{"formula": "Ta", "sg": "Im-3m", "case": "under a constant hydrostatic pressure of 8 GPa, in tension along [111], other stresses relaxed, stress and strain counted from the hydrostatic state", "xc": "GGA-PBEsol", "remark": "past the first instability in r2SCAN", "true stress σ at a tensile strain of 22.5% [GPa]": 28.4, "true stress σ at a tensile strain of 25% [GPa]": 30.5, "true stress σ at a tensile strain of 27.5% [GPa]": 32.4, "true stress σ at a tensile strain of 30% [GPa]": 33.8, "true stress σ at a tensile strain of 32.5% [GPa]": 34.5, "true stress σ at a tensile strain of 35% [GPa]": 34.8}
{"formula": "Al (aluminum)", "sg": "Fm-3m", "case": "[100] tensile test at a constant confining pressure of 4 GPa, other stresses relaxed, stress and strain measured from the hydrostatically compressed state", "xc": "GGA-PBEsol", "remark": "past the first instability in r2SCAN", "true stress σ at a tensile strain of 20% [GPa]": 13.5, "true stress σ at a tensile strain of 22.5% [GPa]": 14.6, "true stress σ at a tensile strain of 25% [GPa]": 15.5, "true stress σ at a tensile strain of 27.5% [GPa]": 16.2, "true stress σ at a tensile strain of 30% [GPa]": 16.7, "true stress σ at a tensile strain of 32.5% [GPa]": 17.0}
{"formula": "Si (silicon)", "sg": "Fd-3m", "case": "ordered alloy with Ge substituting for 1 of 8 Si atoms, charge-neutral Si7Ge cell with P-43m symmetry, under [111] uniaxial tensile stress, remaining stresses zero", "xc": "RPBE", "true stress σ at a tensile strain of 1% [GPa]": 1.66, "true stress σ at a tensile strain of 2.5% [GPa]": 4.05, "true stress σ at a tensile strain of 5% [GPa]": 7.74, "true stress σ at a tensile strain of 7.5% [GPa]": 11.0, "true stress σ at a tensile strain of 10% [GPa]": 13.7, "true stress σ at a tensile strain of 12.5% [GPa]": 15.7}
{"formula": "LiNbO3 (lithium niobate)", "sg": "R3c", "case": "LiNbO3-type phase, uniaxially strained normal to (0001), no Poisson relaxation", "xc": "RPBE", "true stress σ at a tensile strain of 1.2% [GPa]": 2.21, "true stress σ at a tensile strain of 3% [GPa]": 5.25, "true stress σ at a tensile strain of 6% [GPa]": 9.59, "true stress σ at a tensile strain of 9% [GPa]": 13.0}
{"formula": "AlN (aluminum nitride)", "sg": "P6_3mc", "case": "wurtzite phase, tensile loading in the [2-1-10] direction under 8 GPa constant confining pressure, remaining stresses relaxed, stress and strain measured from the hydrostatically compressed state", "xc": "RPBE", "true stress σ at a tensile strain of 1% [GPa]": 3.14, "true stress σ at a tensile strain of 2.5% [GPa]": 7.54, "true stress σ at a tensile strain of 5% [GPa]": 14.1, "true stress σ at a tensile strain of 7.5% [GPa]": 19.8, "true stress σ at a tensile strain of 10% [GPa]": 24.7, "true stress σ at a tensile strain of 12.5% [GPa]": 28.4}
{"formula": "RuAl", "sg": "Pm-3m", "case": "in uniaxial strain normal to (100), lateral lattice held", "xc": "GGA-PBEsol", "remark": "the structure may change to another form before the highest stress; past the first instability in r2SCAN", "true stress σ at a tensile strain of 45% [GPa]": 38.8, "true stress σ at a tensile strain of 48% [GPa]": 39.4, "true stress σ at a tensile strain of 51% [GPa]": 39.8, "true stress σ at a tensile strain of 54% [GPa]": 39.9, "true stress σ at a tensile strain of 57% [GPa]": 39.8, "true stress σ at a tensile strain of 60% [GPa]": 39.5}
{"formula": "Mo (molybdenum)", "sg": "Im-3m", "case": "stretched along [111] with all other stress components relaxed to a constant 2 GPa hydrostatic tension, stress and strain in excess of their hydrostatic values", "xc": "RPBE", "true stress σ at a tensile strain of 1% [GPa]": 2.36, "true stress σ at a tensile strain of 2.5% [GPa]": 5.66, "true stress σ at a tensile strain of 5% [GPa]": 10.4, "true stress σ at a tensile strain of 7.5% [GPa]": 14.4, "true stress σ at a tensile strain of 10% [GPa]": 17.7, "true stress σ at a tensile strain of 12.5% [GPa]": 20.1}
{"formula": "TaN (tantalum nitride)", "sg": "P-6m2", "case": "isostructural with WC, tensile axis [0001], superposed isotropic pressure held at 8 GPa, remaining stresses relaxed, stress and strain with respect to the hydrostatically compressed crystal", "xc": "GGA-PBEsol", "true stress σ at a tensile strain of 1% [GPa]": 8.25, "true stress σ at a tensile strain of 2.5% [GPa]": 19.8, "true stress σ at a tensile strain of 5% [GPa]": 37.5, "true stress σ at a tensile strain of 7.5% [GPa]": 53.3, "true stress σ at a tensile strain of 10% [GPa]": 67.4, "true stress σ at a tensile strain of 12.5% [GPa]": 80.0}
{"formula": "TiN (titanium nitride)", "sg": "Fm-3m", "case": "[210] tensile deformation with full transverse and shear relaxation", "xc": "GGA-PBEsol", "remark": "past the first instability in r2SCAN", "true stress σ at a tensile strain of 12.5% [GPa]": 37.6, "true stress σ at a tensile strain of 15% [GPa]": 39.2, "true stress σ at a tensile strain of 16.1% [GPa]": 39.3, "true stress σ at a tensile strain of 17.5% [GPa]": 39.1, "true stress σ at a tensile strain of 20% [GPa]": 37.8}
{"formula": "Ru", "sg": "P63/mmc", "case": "in uniaxial strain normal to (11-20), lateral lattice held", "xc": "RPBE", "remark": "past the first instability in r2SCAN", "true stress σ at a tensile strain of 12% [GPa]": 35.9, "true stress σ at a tensile strain of 15% [GPa]": 38.4, "true stress σ at a tensile strain of 18% [GPa]": 39.3, "true stress σ at a tensile strain of 21% [GPa]": 38.9, "true stress σ at a tensile strain of 24% [GPa]": 37.7}
{"formula": "Ge (germanium)", "sg": "Fd-3m", "case": "[111] tensile test at a constant confining pressure of 8 GPa, other stresses relaxed, stress and strain measured from the hydrostatically compressed state", "xc": "RPBE", "true stress σ at a tensile strain of 15% [GPa]": 16.5, "true stress σ at a tensile strain of 17.5% [GPa]": 17.2, "true stress σ at a tensile strain of 20% [GPa]": 17.4, "true stress σ at a tensile strain of 22.5% [GPa]": 17.2, "true stress σ at a tensile strain of 25% [GPa]": 16.4}
{"formula": "Cu (copper)", "sg": "Fm-3m", "case": "[111] tensile test at a constant confining pressure of 8 GPa, other stresses relaxed, stress and strain measured from the hydrostatically compressed state", "xc": "GGA-PBEsol", "remark": "past the first instability in r2SCAN", "true stress σ at a tensile strain of 12.5% [GPa]": 25.7, "true stress σ at a tensile strain of 15% [GPa]": 28.4, "true stress σ at a tensile strain of 17.5% [GPa]": 30.5, "true stress σ at a tensile strain of 20% [GPa]": 31.9, "true stress σ at a tensile strain of 22.5% [GPa]": 32.8, "true stress σ at a tensile strain of 25% [GPa]": 33.2}
{"formula": "GaN (gallium nitride)", "sg": "P6_3mc", "case": "hexagonal wurtzite, uniaxial [2-1-10] tension superimposed on a constant hydrostatic tensile preload of 2 GPa, other stresses relaxed, stress and strain zeroed after preloading", "xc": "GGA-PBEsol", "true stress σ at a tensile strain of 27.5% [GPa]": 35.8, "true stress σ at a tensile strain of 28.7% [GPa]": 35.6}
{"formula": "PtAl2 (platinum dialuminide)", "sg": "Fm-3m", "case": "fluorite structure, uniaxial tension along [111], all other stress components relaxed", "xc": "r²SCAN", "remark": "past the first instability in r2SCAN", "true stress σ at a tensile strain of 17.5% [GPa]": 15.2, "true stress σ at a tensile strain of 20% [GPa]": 15.9, "true stress σ at a tensile strain of 22.5% [GPa]": 16.7, "true stress σ at a tensile strain of 25% [GPa]": 17.6, "true stress σ at a tensile strain of 27.5% [GPa]": 18.3, "true stress σ at a tensile strain of 30% [GPa]": 18.5}
{"formula": "GaAs (gallium arsenide)", "sg": "F-43m", "case": "uniaxial deformation normal to the (111) planes, Poisson effect suppressed", "xc": "r²SCAN", "remark": "past the first instability in r2SCAN", "true stress σ at a tensile strain of 15% [GPa]": 12.8, "true stress σ at a tensile strain of 16.5% [GPa]": 12.6, "true stress σ at a tensile strain of 18% [GPa]": 12.1}
{"formula": "WSi2 (tungsten disilicide)", "sg": "I4/mmm", "case": "C11b structure, uniaxial [100] tension superimposed on a constant hydrostatic tensile stress of 2 GPa, other stress components relaxed, stress and strain relative to the hydrostatic state", "xc": "r²SCAN", "true stress σ at a tensile strain of 1% [GPa]": 4.00, "true stress σ at a tensile strain of 2.5% [GPa]": 9.58, "true stress σ at a tensile strain of 5% [GPa]": 17.8, "true stress σ at a tensile strain of 7.5% [GPa]": 24.9, "true stress σ at a tensile strain of 10% [GPa]": 31.0, "true stress σ at a tensile strain of 12.5% [GPa]": 36.0}
{"formula": "CoSi2 (cobalt disilicide)", "sg": "Fm-3m", "case": "fluorite structure, [100] tension at a constant hydrostatic pressure of 4 GPa, other stress components relaxed, stress and strain relative to the hydrostatic state", "xc": "GGA-PBEsol", "true stress σ at a tensile strain of 1% [GPa]": 1.44, "true stress σ at a tensile strain of 2.5% [GPa]": 3.38, "true stress σ at a tensile strain of 5% [GPa]": 6.29, "true stress σ at a tensile strain of 7.5% [GPa]": 9.10, "true stress σ at a tensile strain of 10% [GPa]": 11.7, "true stress σ at a tensile strain of 12.5% [GPa]": 14.1}
{"formula": "Ti (titanium)", "sg": "P6_3/mmc", "case": "[10-10] tensile deformation with full transverse and shear relaxation", "xc": "r²SCAN", "remark": "in r2SCAN the structure is unstable, or nearly so, even before it's strained; run without spin, though a magnetic state lies lower at the highest stress; sensitive to the electronic smearing", "true stress σ at a tensile strain of 1% [GPa]": 1.34, "true stress σ at a tensile strain of 2.5% [GPa]": 3.24, "true stress σ at a tensile strain of 5% [GPa]": 5.93, "true stress σ at a tensile strain of 7.5% [GPa]": 8.28, "true stress σ at a tensile strain of 10% [GPa]": 9.82, "true stress σ at a tensile strain of 12.5% [GPa]": 10.7}
{"formula": "Ir", "sg": "Fm-3m", "case": "under a constant hydrostatic pressure of 8 GPa, in tension along [100], other stresses relaxed, stress and strain counted from the hydrostatic state", "xc": "GGA-PBEsol", "remark": "past the first instability in r2SCAN", "true stress σ at a tensile strain of 12.5% [GPa]": 48.6, "true stress σ at a tensile strain of 15% [GPa]": 52.5, "true stress σ at a tensile strain of 17.5% [GPa]": 55.5, "true stress σ at a tensile strain of 20% [GPa]": 57.3, "true stress σ at a tensile strain of 22.5% [GPa]": 58.1, "true stress σ at a tensile strain of 25% [GPa]": 58.8}
{"formula": "C (carbon)", "sg": "Fd-3m", "case": "ordered alloy with Sn substituting for 1 of 16 C atoms, charge-neutral C15Sn cell with F-43m symmetry, under [111] uniaxial tensile stress, remaining stresses zero", "xc": "RPBE", "true stress σ at a tensile strain of 6.2% [GPa]": 13.0, "true stress σ at a tensile strain of 7.5% [GPa]": 9.31}
{"formula": "Rh (rhodium)", "sg": "Fm-3m", "case": "[111] tensile test at a constant confining pressure of 8 GPa, other stresses relaxed, stress and strain measured from the hydrostatically compressed state", "xc": "r²SCAN", "remark": "run without spin, though a magnetic state lies lower at the highest stress", "true stress σ at a tensile strain of 1% [GPa]": 5.22, "true stress σ at a tensile strain of 2.5% [GPa]": 12.4, "true stress σ at a tensile strain of 5% [GPa]": 22.5, "true stress σ at a tensile strain of 7.5% [GPa]": 30.5}
{"formula": "SiC (silicon carbide)", "sg": "F-43m", "case": "[110] tensile deformation with full transverse and shear relaxation", "xc": "RPBE", "true stress σ at a tensile strain of 30% [GPa]": 50.9, "true stress σ at a tensile strain of 32.5% [GPa]": 50.7, "true stress σ at a tensile strain of 35% [GPa]": 50.1, "true stress σ at a tensile strain of 37.5% [GPa]": 48.9}
{"formula": "SiO2 (silica)", "sg": "P3_121", "case": "alpha-quartz form, loaded perpendicular to (11-20), transverse cell dimensions held constant", "xc": "RPBE", "remark": "past the peak, where the crystal may have given way", "true stress σ at a tensile strain of 26.2% [GPa]": 30.7}